La4CuIn12 (space group Im-3m) was studied in r2SCAN (remark: metallic, and in good metals electrons carry most of the heat), where its bulk over shear modulus equals 1.87, its longitudinal sound speed equals 3.67 km/s, its transverse sound speed equals 2.05 km/s, its mean sound speed equals 2.28 km/s, its Debye temperature equals 229 K and its minimum lattice thermal conductivity equals 0.49 W/(m K). PdPtB (space group #10) was studied in r2SCAN, where its mean Bader basin volume (Pd) equals 15.1 Å³, its mean Bader basin volume (Pt) equals 17.6 Å³ and its mean Bader basin volume (B) equals 6.0 Å³.